Calculated properties

formula & space group & method & remark & result \\
\hline
monoclinic HgBeS2 & Cm & r²SCAN & signs depend on the cell's orientation & ions' part of the Pockels coefficient (r42) 8.08 pm/V; ions' part of the Pockels coefficient (r11) -3.87 pm/V; ions' part of the Pockels coefficient (r62) 3.22 pm/V; ions' part of the Pockels coefficient (r31) 2.16 pm/V; ions' part of the Pockels coefficient (r21) 1.89 pm/V; ions' part of the Pockels coefficient (r51) -1.65 pm/V \\
tetragonal AgAuAl2Te4 & I-42m & r2SCAN and r2SCAN+rVV10 & signs depend on the cell's orientation & ions' part of the Pockels coefficient (r41) 1.70 pm/V; ions' part of the Pockels coefficient (r63) 0.88 pm/V \\
orthorhombic Sr3WN4 & Pmn2_1 & r²SCAN & signs depend on the cell's orientation & ions' part of the Pockels coefficient (r33) 3.15 pm/V; ions' part of the Pockels coefficient (r23) -1.08 pm/V; ions' part of the Pockels coefficient (r13) -0.96 pm/V; ions' part of the Pockels coefficient (r51) -0.49 pm/V; ions' part of the Pockels coefficient (r42) -0.16 pm/V \\
α-Zn3(BO3)(PO4) & - & r²SCAN & signs depend on the cell's orientation & ions' part of the Pockels coefficient (r62) 1.17 pm/V; ions' part of the Pockels coefficient (r31) -0.33 pm/V; ions' part of the Pockels coefficient (r53) -0.33 pm/V; ions' part of the Pockels coefficient (r23) -0.48 pm/V; ions' part of the Pockels coefficient (r11) 0.22 pm/V; ions' part of the Pockels coefficient (r33) -0.47 pm/V \\
BaLaZnNbO6 & P1 & r²SCAN & signs depend on the cell's orientation & ions' part of the Pockels coefficient (r33) -8.47 pm/V; ions' part of the Pockels coefficient (r62) 4.66 pm/V; ions' part of the Pockels coefficient (r61) -4.75 pm/V; ions' part of the Pockels coefficient (r51) 4.63 pm/V; ions' part of the Pockels coefficient (r22) 4.06 pm/V; ions' part of the Pockels coefficient (r43) -2.94 pm/V \\
trigonal AlGeP & P3m1 & r²SCAN & signs depend on the cell's orientation & ions' part of the Pockels coefficient (r33) -1.08 pm/V; ions' part of the Pockels coefficient (r13) 0.01 pm/V; ions' part of the Pockels coefficient (r51) 0.13 pm/V; ions' part of the Pockels coefficient (r22) 0.26 pm/V \\
hexagonal BaHfSi3O9 & P-6c2 & r²SCAN & signs depend on the cell's orientation & ions' part of the Pockels coefficient (r22) -1.14 pm/V \\
tetragonal MgAs2 & I4_122 & r²SCAN & signs depend on the cell's orientation & ions' part of the Pockels coefficient (r41) -0.43 pm/V \\
BaBAsO5 & P3121 & r²SCAN & signs depend on the cell's orientation & ions' part of the Pockels coefficient (r41) -0.62 pm/V; ions' part of the Pockels coefficient (r11) 0.40 pm/V \\
tetragonal Cd2TeSe & P-4m2 & r2SCAN and r2SCAN+rVV10 & signs depend on the cell's orientation & ions' part of the Pockels coefficient (r51) -0.65 pm/V; ions' part of the Pockels coefficient (r13) -0.53 pm/V \\
monoclinic Ag3P11 & Cm & r²SCAN & signs depend on the cell's orientation & ions' part of the Pockels coefficient (r42) -0.01 pm/V; ions' part of the Pockels coefficient (r23) -0.20 pm/V; ions' part of the Pockels coefficient (r33) 0.28 pm/V; ions' part of the Pockels coefficient (r62) -0.06 pm/V; ions' part of the Pockels coefficient (r21) -0.05 pm/V; ions' part of the Pockels coefficient (r11) 0.09 pm/V \\
tetragonal K3Nb(O2)4 & I-42m & r²SCAN & signs depend on the cell's orientation & ions' part of the Pockels coefficient (r63) 2.79 pm/V; ions' part of the Pockels coefficient (r41) -0.18 pm/V \\